Simulation summary

When cubic barium thallium tantalum oxide Ba2TlTaO6 (Fm-3m) is calculated with r²SCAN, the lowest zone-center optical phonon frequency (negative if imaginary) is -91.97 cm⁻¹. We ran DFT-LDA on Ga3Te2 (C2/m) and found that its electronic density of states near the Fermi level (within about 0.4 eV) is 0.316 states/eV per atom. When monoclinic Fe6Ir2RhAu3 intermetallic (C2/m) is calculated with GGA-PBEsol, the bulk modulus B0 is 210 GPa. We ran r²SCAN on monoclinic silver cadmium tin sulfide Ag2CdSnS4 (Pm) (ε = +4.5% along [100], all other strain components zero) and found that its mean nearest-neighbour (NN) spacing is 2.464 Å, its d_min(S–first shell) is 2.398 Å and its maximum first-shell S–neighbour separation r_max is 2.902 Å. We ran HSE on orthorhombic Cd1 Cu2 S2 Se2 V1 (Fmm2) and found that its maximum local spin moment is 1.128 μB. We ran GGA-PBEsol on rhombohedral Mo2W5 intermetallic (R-3m) and found that its mean atomic volume is 15.6 Å^3/atom. When orthorhombic manganese(II) oxide (Cmc21) ((001)-plane biaxial strain: -3%, cell clamped out of plane) is calculated with LDA+U, the magnetic moment is 0.00 μB per atom. When hexagonal Hf6PtAl2 intermetallic (P-62m) (biaxial ε∥ = -3%, (11-20) plane) is calculated with rMS-RPBEl, the computed electronic band gap is 0.00 eV.